Relaxed structures from a DFT study of interstitial O at the Ga core of the 90° Shockley partial in GaSb (F-43m)

They can include metastable forms and reference structures, such as a clean host or a free molecule. Learned potentials proposed many of the starting structures, and made any amorphous part.

The defect in the dipole's cell (Ga288OSb288, charge -2), relaxed in r2SCAN:
577
Lattice="21.2393 -21.3152 0.0118 23.7565 21.3152 -0.032 0 0 17.3492" pbc="T T T"
Sb 22.103 -18.212 0.018
Ga 24.575 -17.308 0.019
Sb 16.943 -14.666 0.008
Sb 24.477 -14.651 0.014
Ga 19.454 -13.768 0.013
Ga 26.943 -13.713 0.009
Sb 11.873 -11.117 0.019
Sb 19.432 -11.103 0.012
Sb 26.916 -11.072 0.005
Ga 21.942 -10.214 0.009
Sb 21.984 -7.554 0.01
Sb 29.432 -7.556 -0.002
Ga 16.983 -6.656 0.004
Ga 24.491 -6.656 0.006
Ga 31.924 -6.699 0.011
Ga 9.295 -6.623 0.022
Sb 31.994 -4.059 0.021
Sb 39.226 -4.123 -0.003
Sb 9.212 -3.961 0.026
Sb 17.12 -3.993 0
Sb 24.616 -3.998 0.009
Ga 4.149 -3.099 0.021
Ga 19.673 -3.113 0.004
Ga 27.123 -3.09 0.002
Sb 20.044 -0.467 0.006
Sb 27.413 -0.438 0.003
Ga 1.243 0.447 0.047
Ga 22.55 0.452 -0.003
Sb 38.294 3.002 -0.013
Sb 22.857 3.101 0.002
Sb 30.391 3.1 0.008
Ga 32.993 3.924 0.045
Ga 25.378 4.01 0.006
Ga 40.786 3.985 -0.022
Ga 18.014 4.061 -0.007
Sb 33.061 6.614 0.023
Sb 18.078 6.688 -0.001
Sb 25.499 6.667 0.001
Ga 35.605 7.491 -0.011
Ga 20.561 7.566 -0.005
Ga 28.019 7.554 0.008
Sb 20.579 10.208 -0.003
Sb 28.058 10.216 0
Ga 15.609 11.039 0.019
Ga 23.064 11.107 -0.009
Ga 30.575 11.101 0.011
Sb 15.587 13.669 0.049
Sb 23.027 13.759 -0.013
Sb 30.548 13.768 -0.004
Ga 18.058 14.563 -0.009
Ga 25.516 14.657 -0.012
Sb 25.415 17.312 -0.018
Ga 20.411 18.169 -0.018
Ga 34.483 -3.233 0.088
Sb 3.78 -0.443 0.11
Ga 8.453 0.409 0.069
Ga 15.373 0.657 0.178
Sb 34.912 -0.638 0.25
O 13.665 0.206 0.414
Ga 12.285 0.606 1.511
Sb 13.225 -3.844 2.012
Sb 37.556 -0.591 1.99
Sb 30.627 -11.085 2.146
Ga 13.171 -6.539 2.1
Ga 15.861 -3.05 2.142
Sb 31.068 -0.482 2.118
Ga 42.514 0.457 2.134
Sb 11.842 3.196 2.059
Ga 7.013 4.061 2.129
Ga 14.285 4.112 2.14
Ga 9.407 7.603 2.102
Sb 21.665 17.281 2.148
Ga 24.128 18.192 2.149
Sb 18.354 -18.208 2.17
Ga 20.844 -17.305 2.182
Sb 20.734 -14.65 2.178
Sb 28.18 -14.615 2.16
Ga 15.635 -13.813 2.18
Ga 23.227 -13.76 2.177
Sb 15.643 -11.119 2.173
Sb 23.194 -11.103 2.174
Ga 33.131 -10.271 2.158
Ga 10.622 -10.17 2.192
Ga 18.167 -10.219 2.183
Ga 25.684 -10.2 2.176
Sb 33.128 -7.646 2.16
Sb 10.635 -7.468 2.181
Sb 18.212 -7.545 2.19
Sb 25.718 -7.549 2.173
Ga 35.599 -6.767 2.239
Ga 20.741 -6.665 2.182
Ga 28.213 -6.665 2.164
Sb 5.455 -3.965 2.199
Sb 20.874 -4.002 2.191
Sb 28.315 -4.012 2.164
Ga 38.03 -3.178 2.151
Ga 23.402 -3.098 2.18
Ga 30.809 -3.135 2.175
Ga 7.961 -3.019 2.238
Sb 23.698 -0.445 2.195
Ga 18.954 0.435 2.226
Ga 26.217 0.474 2.17
Sb 34.261 2.964 2.22
Sb 4.579 3.104 2.179
Sb 19.154 3.093 2.17
Sb 26.61 3.116 2.179
Ga 36.903 3.819 2.152
Ga 21.648 3.996 2.175
Ga 29.173 3.995 2.192
Sb 36.869 6.54 2.152
Sb 14.342 6.733 2.163
Sb 21.765 6.652 2.168
Sb 29.278 6.663 2.18
Ga 16.839 7.545 2.168
Ga 31.827 7.517 2.206
Ga 24.263 7.561 2.171
Sb 16.854 10.177 2.179
Sb 24.305 10.219 2.165
Sb 31.861 10.21 2.18
Ga 19.332 11.074 2.169
Ga 26.808 11.119 2.167
Sb 19.297 13.715 2.168
Sb 26.787 13.781 2.162
Ga 21.766 14.631 2.157
Ga 29.293 14.686 2.168
Sb 23.78 20.849 2.16
Sb 35.588 -4.138 2.291
Sb 16.473 -0.449 2.28
Ga 33.605 0.335 2.35
Ga 5.065 0.46 2.276
Sb 7.645 -0.357 2.449
Sb 12.649 -0.405 3.988
Ga 38.75 0.431 4.168
Ga 10.648 4.143 4.249
Sb 16.96 -14.659 4.343
Sb 24.468 -14.655 4.348
Ga 19.469 -13.768 4.347
Ga 26.947 -13.762 4.343
Sb 19.443 -11.106 4.345
Sb 26.905 -11.117 4.339
Ga 14.389 -10.165 4.331
Ga 21.951 -10.218 4.344
Ga 29.387 -10.242 4.323
Sb 21.995 -7.559 4.343
Sb 29.389 -7.611 4.331
Sb 14.409 -7.467 4.308
Ga 31.889 -6.831 4.326
Ga 24.498 -6.656 4.341
Sb 31.899 -4.217 4.318
Sb 39.224 -4.064 4.334
Sb 24.626 -4.001 4.34
Ga 27.132 -3.1 4.333
Ga 12.073 -3.003 4.255
Sb 41.304 -0.466 4.275
Sb 27.408 -0.448 4.332
Ga 29.91 0.433 4.279
Ga 1.23 0.458 4.342
Sb 15.432 3.103 4.293
Sb 22.862 3.103 4.348
Sb 38.312 3.071 4.311
Sb 8.191 3.238 4.337
Ga 17.926 3.973 4.332
Ga 25.383 4.015 4.345
Ga 40.82 3.993 4.306
Sb 18.033 6.625 4.334
Sb 25.509 6.678 4.339
Sb 10.643 6.763 4.266
Ga 20.522 7.523 4.334
Ga 35.623 7.493 4.328
Ga 13.126 7.602 4.331
Ga 28.031 7.577 4.34
Sb 13.121 10.226 4.336
Sb 20.562 10.173 4.331
Sb 28.084 10.247 4.334
Ga 15.621 11.043 4.348
Ga 23.045 11.09 4.333
Ga 30.608 11.154 4.337
Sb 23.014 13.745 4.327
Sb 30.619 13.84 4.33
Ga 18.059 14.607 4.333
Ga 25.501 14.644 4.326
Sb 25.391 17.298 4.321
Ga 20.423 18.196 4.311
Sb 22.105 -18.205 4.353
Ga 24.581 -17.304 4.358
Sb 11.879 -11.117 4.354
Ga 16.959 -6.617 4.358
Ga 9.389 -6.504 4.361
Sb 17.051 -3.945 4.365
Sb 9.408 -3.794 4.369
Ga 4.115 -3.111 4.355
Ga 19.63 -3.094 4.357
Sb 3.738 -0.456 4.369
Ga 15.149 0.44 4.378
Ga 22.541 0.453 4.402
Sb 30.432 3.062 4.357
Ga 33.068 3.862 4.413
Sb 33.088 6.572 4.383
Sb 15.606 13.669 4.368
Ga 34.323 -3.286 4.469
Sb 20.01 -0.449 4.454
Ga 8.799 0.677 4.715
Sb 33.849 -0.686 4.901
Ga 11.065 0.659 5.774
Sb 31.248 -0.647 6.28
Sb 37.733 -0.491 6.4
Sb 11.801 3.161 6.389
Sb 18.345 -18.208 6.52
Ga 20.839 -17.312 6.524
Sb 20.73 -14.654 6.521
Sb 28.177 -14.605 6.53
Ga 15.693 -13.754 6.512
Ga 23.225 -13.767 6.521
Sb 15.671 -11.079 6.498
Sb 23.191 -11.11 6.516
Sb 30.628 -11.087 6.495
Ga 10.624 -10.174 6.523
Ga 18.193 -10.205 6.512
Ga 25.681 -10.212 6.507
Ga 33.12 -10.239 6.518
Sb 25.712 -7.563 6.51
Sb 33.117 -7.614 6.523
Sb 10.635 -7.476 6.528
Sb 18.236 -7.542 6.507
Ga 35.611 -6.796 6.547
Ga 20.762 -6.663 6.512
Ga 28.207 -6.692 6.504
Ga 13.173 -6.565 6.507
Sb 5.43 -3.993 6.514
Sb 20.896 -4.005 6.508
Sb 28.289 -4.048 6.505
Sb 13.223 -3.876 6.504
Ga 30.785 -3.243 6.476
Ga 37.978 -3.158 6.483
Ga 23.427 -3.101 6.514
Ga 7.925 -3.044 6.517
Sb 23.787 -0.455 6.537
Ga 26.3 0.473 6.527
Ga 42.518 0.456 6.456
Sb 4.577 3.119 6.52
Sb 19.118 3.083 6.511
Sb 26.624 3.122 6.511
Ga 14.288 4.016 6.473
Ga 21.627 3.983 6.506
Ga 29.179 4.001 6.499
Ga 37.035 3.967 6.514
Ga 7.023 4.074 6.533
Sb 21.752 6.642 6.504
Sb 36.943 6.642 6.498
Sb 14.321 6.664 6.488
Sb 29.281 6.669 6.506
Ga 16.815 7.519 6.5
Ga 31.823 7.539 6.519
Ga 9.415 7.595 6.456
Ga 24.252 7.55 6.502
Sb 16.846 10.156 6.509
Sb 24.299 10.209 6.499
Sb 31.859 10.224 6.506
Ga 19.326 11.059 6.495
Ga 26.802 11.107 6.499
Sb 19.304 13.703 6.486
Sb 26.776 13.766 6.494
Ga 21.767 14.64 6.493
Ga 29.279 14.665 6.491
Sb 21.668 17.295 6.484
Ga 24.135 18.206 6.491
Sb 23.817 20.868 6.491
Sb 35.582 -4.172 6.588
Ga 15.816 -3.01 6.557
Sb 7.331 -0.427 6.623
Ga 18.673 0.442 6.591
Ga 4.849 0.457 6.567
Sb 34.516 3.037 6.589
Sb 16.064 -0.348 6.731
Ga 35.273 0.453 6.806
Sb 11.051 -0.407 8.261
Sb 39.221 -4.102 8.629
Ga 11.713 -3.003 8.567
Sb 27.617 -0.452 8.62
Sb 41.379 -0.473 8.641
Ga 30.221 0.447 8.604
Ga 38.878 0.399 8.595
Sb 30.485 3.1 8.64
Ga 10.673 4.099 8.58
Sb 10.637 6.726 8.621
Ga 18.062 14.575 8.645
Sb 22.101 -18.206 8.7
Ga 24.575 -17.306 8.698
Sb 16.959 -14.649 8.69
Sb 24.477 -14.648 8.692
Ga 19.468 -13.761 8.692
Ga 26.943 -13.71 8.686
Sb 11.883 -11.102 8.697
Sb 19.443 -11.097 8.686
Sb 26.919 -11.069 8.681
Ga 14.407 -10.201 8.676
Ga 21.953 -10.21 8.685
Ga 29.409 -10.191 8.663
Sb 21.999 -7.55 8.684
Sb 14.451 -7.523 8.651
Sb 29.437 -7.548 8.676
Ga 16.99 -6.651 8.678
Ga 24.508 -6.653 8.683
Ga 31.932 -6.688 8.693
Ga 9.306 -6.619 8.697
Sb 9.214 -3.953 8.704
Sb 17.118 -3.989 8.669
Sb 24.646 -3.994 8.683
Sb 31.988 -4.042 8.689
Ga 4.151 -3.096 8.699
Ga 19.673 -3.111 8.68
Ga 27.163 -3.089 8.681
Sb 20.032 -0.464 8.676
Ga 1.241 0.454 8.729
Ga 22.553 0.45 8.674
Sb 38.328 3.039 8.682
Sb 8.255 3.116 8.672
Sb 22.855 3.1 8.674
Sb 15.505 3.232 8.677
Ga 33.088 3.913 8.705
Ga 25.378 4.009 8.672
Ga 40.819 4 8.673
Ga 17.986 4.051 8.674
Sb 33.097 6.609 8.675
Sb 18.061 6.682 8.674
Sb 25.497 6.668 8.672
Ga 35.631 7.513 8.67
Ga 13.121 7.573 8.654
Ga 20.546 7.56 8.67
Ga 28.018 7.555 8.671
Sb 13.118 10.201 8.664
Sb 20.575 10.204 8.667
Sb 28.061 10.218 8.669
Ga 15.617 11.028 8.677
Ga 23.06 11.109 8.666
Ga 30.578 11.11 8.672
Sb 15.601 13.654 8.695
Sb 23.027 13.761 8.662
Sb 30.554 13.777 8.666
Ga 25.516 14.66 8.664
Sb 25.416 17.316 8.659
Ga 20.412 18.18 8.65
Ga 34.498 -3.268 8.81
Sb 3.779 -0.441 8.788
Ga 8.574 0.435 8.777
Ga 14.931 0.671 9.008
Sb 35.004 -0.68 9.209
Ga 12.655 0.666 10.056
Sb 37.596 -0.668 10.645
Sb 13.235 -3.857 10.69
Sb 11.868 3.16 10.717
Sb 28.18 -14.61 10.837
Sb 30.622 -11.082 10.829
Ga 33.117 -10.256 10.845
Ga 28.231 -6.647 10.847
Ga 13.178 -6.549 10.779
Ga 38.014 -3.279 10.813
Ga 23.429 -3.096 10.849
Ga 15.868 -3.05 10.814
Sb 23.798 -0.449 10.823
Ga 26.355 0.458 10.796
Ga 42.501 0.454 10.832
Sb 19.148 3.098 10.842
Sb 26.638 3.113 10.824
Ga 21.645 3.999 10.843
Ga 29.198 3.981 10.825
Ga 7.017 4.066 10.808
Ga 14.279 4.152 10.81
Sb 36.879 6.549 10.835
Sb 21.761 6.654 10.839
Sb 29.29 6.656 10.827
Sb 14.346 6.76 10.844
Ga 31.829 7.535 10.844
Ga 9.406 7.606 10.785
Ga 16.845 7.555 10.845
Ga 24.26 7.561 10.84
Sb 16.857 10.183 10.85
Sb 24.304 10.22 10.837
Sb 31.862 10.223 10.836
Ga 19.333 11.077 10.834
Ga 26.809 11.119 10.837
Sb 19.298 13.717 10.825
Sb 26.788 13.781 10.835
Ga 21.766 14.633 10.829
Ga 29.296 14.687 10.842
Sb 21.66 17.282 10.819
Ga 24.122 18.193 10.822
Sb 23.765 20.85 10.833
Sb 18.353 -18.209 10.869
Ga 20.842 -17.302 10.869
Sb 20.733 -14.647 10.861
Ga 15.643 -13.809 10.863
Ga 23.227 -13.754 10.856
Sb 15.649 -11.116 10.855
Sb 23.2 -11.098 10.853
Ga 10.626 -10.165 10.869
Ga 18.174 -10.221 10.857
Ga 25.691 -10.191 10.854
Sb 33.114 -7.629 10.857
Sb 10.639 -7.464 10.86
Sb 18.224 -7.549 10.858
Sb 25.734 -7.54 10.853
Ga 35.614 -6.856 10.897
Ga 20.754 -6.666 10.854
Sb 5.458 -3.964 10.875
Sb 20.897 -4.004 10.855
Sb 28.351 -3.993 10.854
Ga 30.855 -3.119 10.876
Ga 7.965 -3.015 10.918
Sb 31.209 -0.473 10.878
Sb 16.42 -0.433 10.887
Ga 18.914 0.442 10.868
Ga 5.075 0.464 10.943
Sb 34.269 3.03 10.931
Sb 4.582 3.108 10.855
Ga 36.914 3.83 10.85
Sb 35.599 -4.252 10.969
Sb 7.661 -0.353 11.113
Ga 33.697 0.424 11.211
Sb 12.677 -0.368 12.596
Ga 12.09 -2.968 12.915
Sb 15.44 3.102 12.948
Ga 10.661 4.113 12.917
Sb 10.648 6.741 12.933
Sb 22.11 -18.203 13.031
Ga 24.583 -17.294 13.032
Sb 16.939 -14.688 13.027
Sb 24.474 -14.643 13.024
Ga 19.451 -13.781 13.029
Ga 26.953 -13.743 13.018
Sb 11.88 -11.117 13.033
Sb 19.437 -11.116 13.022
Sb 26.921 -11.092 13.017
Ga 14.387 -10.165 13.012
Ga 21.947 -10.22 13.021
Ga 29.404 -10.199 13.004
Sb 21.999 -7.56 13.019
Sb 29.429 -7.557 13.016
Sb 14.412 -7.467 12.989
Ga 31.923 -6.71 13.027
Ga 16.966 -6.63 13.021
Ga 24.505 -6.649 13.019
Ga 9.393 -6.494 13.039
Sb 31.993 -4.071 13.044
Sb 39.238 -4.102 13.002
Sb 17.071 -3.962 13.019
Sb 24.646 -3.993 13.017
Sb 9.419 -3.782 13.045
Ga 4.109 -3.117 13.028
Ga 19.647 -3.102 13.016
Ga 27.157 -3.085 13.021
Sb 3.72 -0.461 13.018
Sb 20.073 -0.46 13.043
Sb 41.26 -0.48 12.958
Sb 27.473 -0.436 13.014
Ga 38.656 0.329 12.983
Ga 15.182 0.433 13.037
Ga 1.218 0.456 13.007
Ga 22.596 0.451 13.008
Ga 29.993 0.472 13.022
Sb 38.261 2.996 13.01
Sb 22.878 3.105 13.003
Sb 30.411 3.11 13.025
Sb 8.193 3.235 13.009
Ga 17.929 3.981 13.007
Ga 25.401 4.011 12.998
Ga 40.773 3.958 13.001
Sb 18.036 6.633 13.012
Sb 33.064 6.644 13.037
Sb 25.518 6.674 13
Ga 20.525 7.53 13.008
Ga 35.617 7.492 13.01
Ga 13.12 7.607 13.01
Ga 28.04 7.569 12.998
Sb 13.118 10.227 13.013
Sb 20.56 10.18 13.003
Sb 28.088 10.242 12.999
Ga 15.625 11.025 13.028
Ga 23.045 11.089 13.006
Ga 30.611 11.153 13.006
Sb 23.01 13.743 13
Sb 30.622 13.841 13.003
Ga 18.065 14.58 13
Ga 25.498 14.641 13
Sb 25.385 17.295 12.994
Ga 20.422 18.191 12.985
Ga 34.463 -3.206 13.126
Ga 32.998 3.971 13.079
Sb 15.612 13.642 13.052
Sb 34.99 -0.634 13.27
Ga 8.789 0.67 13.378
Ga 11.059 0.656 14.416
Ga 42.502 0.433 15.127
Sb 11.807 3.143 15.065
Ga 14.291 4.005 15.125
Ga 9.415 7.584 15.119
Sb 18.338 -18.226 15.194
Ga 20.831 -17.316 15.198
Sb 20.728 -14.657 15.197
Sb 28.175 -14.605 15.2
Ga 15.628 -13.818 15.188
Ga 23.224 -13.763 15.196
Sb 15.642 -11.124 15.174
Sb 23.195 -11.103 15.192
Sb 30.627 -11.095 15.164
Ga 10.624 -10.167 15.199
Ga 18.167 -10.23 15.186
Ga 25.686 -10.195 15.182
Ga 33.113 -10.241 15.19
Sb 18.222 -7.559 15.18
Sb 33.116 -7.617 15.197
Sb 10.638 -7.467 15.204
Sb 25.726 -7.541 15.188
Ga 35.61 -6.818 15.229
Ga 20.748 -6.673 15.183
Ga 28.223 -6.647 15.184
Ga 13.174 -6.537 15.179
Sb 5.426 -4.003 15.186
Sb 20.889 -4.012 15.178
Sb 28.338 -3.995 15.195
Sb 13.234 -3.838 15.173
Ga 38.036 -3.217 15.176
Ga 23.418 -3.103 15.18
Ga 30.839 -3.112 15.203
Ga 7.918 -3.047 15.19
Ga 15.854 -3.035 15.214
Sb 37.565 -0.628 15.183
Sb 23.76 -0.454 15.186
Sb 31.168 -0.47 15.199
Sb 7.27 -0.44 15.248
Ga 18.823 0.438 15.194
Ga 4.806 0.457 15.216
Ga 26.262 0.478 15.172
Sb 34.24 2.982 15.235
Sb 4.574 3.12 15.188
Sb 19.148 3.091 15.173
Sb 26.609 3.124 15.182
Ga 36.878 3.802 15.188
Ga 21.651 3.99 15.171
Ga 29.155 4.018 15.187
Ga 7.021 4.075 15.201
Sb 36.868 6.529 15.175
Sb 21.765 6.648 15.173
Sb 14.323 6.655 15.156
Sb 29.272 6.682 15.182
Ga 16.815 7.519 15.181
Ga 24.266 7.548 15.172
Ga 31.81 7.557 15.204
Sb 16.843 10.158 15.199
Sb 24.302 10.206 15.171
Sb 31.855 10.238 15.186
Ga 19.326 11.058 15.174
Ga 26.806 11.099 15.17
Sb 19.297 13.7 15.169
Sb 26.774 13.758 15.165
Ga 21.763 14.635 15.169
Ga 29.277 14.654 15.165
Sb 21.663 17.288 15.16
Ga 24.129 18.203 15.165
Sb 23.811 20.865 15.163
Sb 35.617 -4.212 15.264
Sb 16.284 -0.397 15.27
Ga 33.725 0.326 15.361
Sb 10.893 -0.436 16.896
Ga 11.705 -2.98 17.237
Ga 10.655 4.085 17.245
Ga 14.394 -10.205 17.345
Ga 29.407 -10.198 17.332
Sb 14.442 -7.52 17.322
Sb 41.36 -0.49 17.31
Ga 38.849 0.368 17.277
Ga 29.924 0.468 17.306
Sb 8.235 3.101 17.339
Sb 15.532 3.266 17.334
Sb 10.631 6.715 17.287
Ga 13.119 7.553 17.322
Sb 13.121 10.182 17.329
